Computed values

beta-HfB₂O₅, compare: mixture
functional: BEEF-vdW
BEEF-vdW formation energy: -2.769 eV per atom
BEEF-vdW ensemble spread in E_form: 0.254 eV per atom
ensemble error estimate for the energy with respect to the mixture of competing phases: 37 meV per atom
fraction of the ensemble in which it is lower in energy than the mixture of competing phases: 31 %